Computed values

Formula, System, Method, Remark, Mixing energy relative to isostructural As2S3 and As2Se3 sheets [meV per atom]
ordered As2Se2.5S0.5, 2D form, DFT-PBE, -, 4.942
As2S2Se, 2D form, DFT-HSE06, doubtful: it includes the strain energy of another functional's geometry, 4.915